r2SCAN+rVV10 predicts that NH4Be2(BO3)F2 in R3 has a net moment of 0.00 μB/atom. r2SCAN meta-GGA gives a (11-4)-oriented surface of Sn5Cd2Hg3Cu10S20 in No. 5 a surface energy of 0.48 J/m2. RPBE gives a (10-14)-oriented surface of ZnCeGe in No. 194 (remark: on (10−14), with the saddle 0.99 eV below the gas) a barrier to splitting gaseous CO2 in RPBE of 0.00 eV. r2SCAN meta-GGA gives V7OsCa12O32 in No. 1 (remark: the magnetic order is undecided) a largest atomic moment of 0.39 μB, a magnetisation of 0.02 T and a lead of parallel spins over the best other order of 0.0 meV per magnetic atom. r2SCAN+rVV10 gives the (10-1) surface of BiGa7Se20 in Cm a surface energy of 0.14 J/m2. r2SCAN meta-GGA gives Zn7Fe in No. 225 a net moment of 0.31 μB/atom. r2SCAN meta-GGA gives MgNi12Al3 in P4/mmm a density of 7.54 g/cm³, an energy above competing phases of 24 meV/atom, a cohesive energy of 4.60 eV/atom and a states at Fermi level of 0.50 per eV per atom. r2SCAN meta-GGA gives a (111)-oriented surface of Sn2AgSc in No. 123 a surface energy of 0.62 J/m2. r2SCAN+rVV10 predicts that Bi2AsTe in No. 166 has a bulk modulus of 62 GPa. r2SCAN meta-GGA predicts that SnTi3Nd4O14 in No. 166 has a density of 6.28 g/cm³ and an energy above competing phases of 38 meV/atom. r2SCAN meta-GGA predicts that La13Ga2 in P-1 has an energy of formation of -0.16 eV/atom. HSE06 hybrid DFT gives Ga2CdHg4Te8 in No. 119 a calculated band gap of 0.97 eV. r2SCAN+rVV10 predicts that CdAg2SiTeSe3 in No. 8 has an energy of formation of -0.34 eV/atom. r2SCAN+rVV10 predicts that a (103)-oriented surface of AlSc3Si2 in No. 63 has a surface energy of 1.54 J/m2. r2SCAN meta-GGA gives Cu9Sc2Ca in No. 166 an energy of formation of -0.17 eV/atom. r2SCAN meta-GGA predicts that Ba24Hf5VO36 in P-1 has a density of 6.68 g/cm³, an energy above competing phases of 62 meV/atom and a cohesive energy of 5.92 eV/atom. HSE06 hybrid DFT gives Mg2Ge3O8 in No. 212 a calculated least direct gap of 5.36 eV. HSE06+TS (on r2SCAN+rVV10's structures) gives tetragonal barium tetrafluorostannate (scheme: MBD-FI, parts: layers) an exfoliation energy in HSE06+TS of 29.6 meV/Å². r2SCAN meta-GGA predicts that GaCuHf in No. 194 has a density of 10.84 g/cm³, an energy above competing phases of 44 meV/atom, a cohesive energy of 4.82 eV/atom and a states at Fermi level of 0.63 per eV per atom. r2SCAN+rVV10 gives HgNO2 (mercurous nitrite) in No. 14 a calculated band gap of 2.20 eV. RPA, on RPBE's structures predicts that the (001) surface of BaPd2GeAs in I4mm (sites: 1) has an adsorption energy of H in the RPA of -0.10 eV. r2SCAN meta-GGA predicts that MgCa2AsN in No. 11 has a density of 3.19 g/cm³, an energy above competing phases of 104 meV/atom and a cohesive energy of 3.80 eV/atom. r2SCAN+rVV10 predicts that zinc gallate spinel has a density of 6.23 g/cm³, an energy above competing phases of -61 meV/atom and a cohesive energy of 4.81 eV/atom. When it is measured, the density is 6.08 g/cm³ (spinel, X-ray density). r2SCAN meta-GGA gives a (001)-oriented surface of Al2SrSiO3N2 in No. 19 a surface energy of 1.49 J/m2. r2SCAN+DMFT on the frontier bands at 600 K predicts that VCaO2 in No. 166 (bands: r2scan, kelvin: 600) has an instantaneous local moment along one axis by DMFT on the frontier bands of 2.97 μB. r2SCAN meta-GGA predicts that W in Im-3m has an energy of formation of 0.00 eV/atom. r2SCAN+rVV10 predicts that AgCdInSe3 in Cm has a density of 5.67 g/cm³, an energy above competing phases of 14 meV/atom and a cohesive energy of 3.10 eV/atom. r2SCAN meta-GGA gives a (0001)-oriented surface of Bi6O8S in No. 148 an ionization energy of 5.49 eV. r2SCAN+rVV10 predicts that InZnBa in No. 62 has a volume of 28.1 Å³/atom. r2SCAN+D4 predicts that Bi2AsS2 in C2/m has an energy of formation of -0.30 eV/atom. r2SCAN+rVV10 gives Nb2Y5O12 in No. 12 an elongation of the equilibrium shape of 1.27, a flatness of the equilibrium shape of 1.07, a share of the equilibrium shape on its main form of face of 46 %, a mean surface energy of the equilibrium shape of 1.27 J/m², a formation energy of a 5 nm particle of -3.498 eV per atom and a sphericity of the equilibrium shape of 0.901. r2SCAN meta-GGA gives RuGd2LiO6 in No. 14 a shear modulus of 67 GPa and a Young's modulus of 173 GPa.